Computed values

The (1 0 0) face of orthorhombic palladium monogermanide (8.6 Å film) was studied in optB88-vdW, where its work function equals 4.65 eV. Nb substituting for Hf (next to 2 S, 2 Se and 2 Te) in a sheet of Hf2SSe2Te (8.33% Nb) was studied in r²SCAN, where its work function equals 4.95 eV. Within PBEsol, the (101) surface of Ni2B (space group I4/mcm) (6.4 Å film) is found to have a work function of 4.98 eV. A slab cut parallel to the (11$\bar{2}$0) plane of NbSiTa (about 8 Å thick, with Ge for the outermost Si) was studied in PBE, where its work function equals 4.21 eV.